Calculated properties

| Formula | System | Method | Remark | Result |
|---|---|---|---|---|
| missing oxygen atom with 2 added fluorine atoms near the interface of o-Hf0.5Zr0.5O2(100) on a-SiO2 | 5.7 Å into the amorphous SiO2 from interface 1 | DFT-r2SCAN | one site in one model; includes a wider rearrangement of the stack; not checked against measurements | passivation reaction energy (negative if exothermic) exchanging atoms with F2 molecules (Fermi level at mid-gap of orthorhombic Hf0.5Zr0.5O2) -9.70 eV; passivation reaction energy (negative if exothermic) from 2 HF, releasing H2 (Fermi level at mid-gap of orthorhombic Hf0.5Zr0.5O2) -4.07 eV |
| Si dangling bond (backed by two Si and one Ge) with added F near the interface of SiO2 on Si0.5Ge0.5(001) strained to Si | 0.8 Å into the Si0.5Ge0.5 from interface 2 | HISS | one site in one model; the site was built around H, so may be tight; a lower structure may be missing; not checked against measurements | passivation reaction energy (negative if exothermic) exchanging atoms with F2 molecules (Fermi level at mid-gap of Si0.5Ge0.5) -4.99 eV; passivation reaction energy (negative if exothermic) from HF, releasing 1/2 H2 (Fermi level at mid-gap of Si0.5Ge0.5) -1.95 eV |
| Si2N2O on Si(001) | Si dangling bond (backed by three Si, a centre of the Pb family) with added F near the interface, 0.9 Å into the Si from interface 1 | HISS | one site in one model; the site was built around H, so may be tight; a lower structure may be missing; not checked against measurements | passivation reaction energy (negative if exothermic) exchanging atoms with F2 molecules (Fermi level at mid-gap of Si) -4.83 eV; passivation reaction energy (negative if exothermic) from HF, releasing 1/2 H2 (Fermi level at mid-gap of Si) -1.79 eV |
| C on O's site with added F near the interface of amorphous Al2O3 on amorphous InGaZnO4 | 6.3 Å into the amorphous InGaZnO4 from interface 2 | DFT-HSE06 | one site in one model; includes a wider rearrangement of the stack; a lower state of another sort isn't counted; an unsure charge correction; its depth differs with its charge; not checked against measurements | passivation reaction energy (negative if exothermic) exchanging atoms with F2 molecules (Fermi level at mid-gap of amorphous InGaZnO4) -1.66 eV; passivation reaction energy (negative if exothermic) from HF, releasing 1/2 H2 (Fermi level at mid-gap of amorphous InGaZnO4) 1.24 eV |
| regular Si-Si bond with an added F atom near the SiO2/relaxed Si0.25Ge0.75(001) interface | 0.7 Å into the Si0.25Ge0.75 from interface 2 | DFT-HSE06 | one site in one model; the passivant doesn't stay bonded at the defect; the defect moves or rebonds away from this site; not checked against measurements | passivation reaction energy (negative if exothermic) exchanging atoms with F2 molecules (Fermi level at mid-gap of Si0.25Ge0.75) -3.26 eV; passivation reaction energy (negative if exothermic) from HF, releasing 1/2 H2 (Fermi level at mid-gap of Si0.25Ge0.75) -0.36 eV |
| triply Ge-backbonded Ge dangling-bond defect with additional F close to where SiO2 meets the (001) face of germanium | 1.0 Å into the Ge from interface 2 | HISS | one site in one model; the site was built around H, so may be tight; a lower structure may be missing; not checked against measurements | passivation reaction energy (negative if exothermic) exchanging atoms with F2 molecules (Fermi level at mid-gap of Ge) -3.56 eV; passivation reaction energy (negative if exothermic) from HF, releasing 1/2 H2 (Fermi level at mid-gap of Ge) -0.52 eV |
| C dangling bond (backed by three Si, a C adatom over a second-layer C) with added F near the interface of SiO2 on the polar faces of 4H-SiC (model 2) | 0.4 Å into the amorphous SiO2 from interface 1, the Si face, (0001), of 4H-SiC against SiO2 | DFT-r2SCAN | one site in one model; the site was built around H, so may be tight; a lower structure may be missing; not checked against measurements | passivation reaction energy (negative if exothermic) exchanging atoms with F2 molecules (Fermi level at mid-gap of 4H-SiC) -3.19 eV; passivation reaction energy (negative if exothermic) from HF, releasing 1/2 H2 (Fermi level at mid-gap of 4H-SiC) -0.38 eV |
| O-vacancy–2F complex near the interface of a Si4O5N2 overlayer on Si(001) | 4.7 Å into the amorphous Si4O5N2 from interface 1 | DFT-r2SCAN | one site in one model; its depth differs with its charge; not checked against measurements | passivation reaction energy (negative if exothermic) exchanging atoms with F2 molecules (Fermi level at mid-gap of Si) -11.16 eV; passivation reaction energy (negative if exothermic) from 2 HF, releasing H2 (Fermi level at mid-gap of Si) -5.53 eV |